First-principles data

When the band of the bend of OH bonded to Si (mixed with the Si-O stretch of OH bonded to Si; motion of the slab's own bonds; 3 modes per cell) at the reacting site after the step Ga-O-H* + HfCl4 → Ga-O-HfCl3* + HCl (earlier: GaMe3 binds at O-H and loses Me as CH4, then H2O replaces the grafted group's Me with OH, releasing CH4 (twice)) on α-cristobalite SiO2(101) surface with 4.9 single silanol groups per nm² (simulation cell of 1.6 nm²) is calculated with PBEsol (remark: such values missed their lab check in r2SCAN+rVV10; another conformer than in r2SCAN+rVV10; the product may have lower forms), the ω_harm (intensity-weighted mean) is 885 cm^-1.